Formula  Space group  System  Method  Remark  Average electron effective mass [m_0]
ZnPbCl6  -  sheet  r2SCAN meta-GGA  -  1.79
Sb2S3  R-3m, No. 166  2D sheet, number of layers: 1  r²SCAN+D3(BJ)  -  0.17
Sr5Ta2Nb2O15  P-3m1, No. 164  -  DFT (PBEsol)  -  0.71
BaLiAgGeSe4  I-4  -  DFT (PBE)  -  0.41
InGaAlN3  P3m1, No. 156  -  DFT (PBE)  -  0.12
Hf3S5Se  R3  sheet, 1 layer  r2SCAN meta-GGA  -  0.43
ordered Ga0.2Al0.8As0.2P0.8  I-4, No. 82  -  DFT (PBE)  doubtful  0.33
α-GeS  -  2D sheet, 3 layers thick  DFT-LDA  -  0.47
Al4In2P3As3  Cm, No. 8  -  DFT (PBE)  -  0.11
Ba2MoWO8  I-4  -  LDA+U  -  1.84
ordered BiBr0.5I2.5  Cm, No. 8  -  PBE+D3(BJ)  -  0.39
SnBiSbTe4  R3m, No. 160  2D sheet, 2 layers thick  DFT-LDA  -  0.10
rucklidgeite (PbBi2Te4)  R-3m, No. 166  -  optB88-vdW  -  0.12
Ba2Sr3Ta2Nb2O15  P3m1  -  DFT (PBE)  -  0.78
SnWO5  Pmc21, No. 26  -  DFT (PBE)  -  0.75
In6Se5S  Cm  sheet, 2 layers  PBE+D3(BJ)  -  0.16
ScGeBiTe4  R3m, No. 160  -  rev-vdW-DF2  -  0.50
ScLa2FeO6  R-3, No. 148  -  DFT-LDA  not the ground state; doubtful  1.61
ordered Ga0.8Al0.2P0.2As0.8  I-4m2, No. 119  -  DFT (PBEsol)  -  0.06
ScZnAlO4  R3m, No. 160  -  r2SCAN meta-GGA  -  0.43
LaYAl2O6  R32, No. 155  -  DFT (PBEsol)  -  1.31
ordered In0.25Ga0.75Se  Cm, No. 8  -  PBE+D3(BJ)  -  0.09
ordered In0.5Al0.5P  P3m1, No. 156  -  TPSS  -  0.36
Na3BS3  C2/c, No. 15  -  r²SCAN+D3(BJ)  -  1.66
ordered K2AgSb0.5As0.5  Amm2, No. 38  -  DFT (PBEsol)  -  0.27
ordered W0.5Mo0.5Se0.5S0.5Te  -  2D sheet  DFT (PBE)  -  0.68
Ti4N4SO  Cm, No. 8  -  AM05  -  1.02
GaAlO3  R32, No. 155  -  DFT (PBEsol)  -  0.31
AlSe  C2/m  sheet, 1 layer  GLLB-SC  -  0.37
ordered Ga0.8Al0.2P0.4As0.6  Cm, No. 8  -  r2SCAN meta-GGA  -  0.32
Sc3InAlGaN6  Cm, No. 8  -  BLYP  -  0.48
ordered In0.5GaAl0.5O3  R3, No. 146  -  DFT (PBEsol)  -  0.25